According to r²SCAN+U, CaFeO₂Cl (#12) (at 300 K) has a lattice thermal conductivity along the a axis of 5.5 W/(m·K), a κ_L along b of 7.0 W/(m·K) and a κ_ph ∥ c of 2.6 W/(m·K).